Cu2O5V (C2/c, monoclinic) by r2SCAN → calculated direct band gap 0.18 eV
Ni7S16 (R-3, rhombohedral) by r2SCAN → volume per atom 15.8 Å3/atom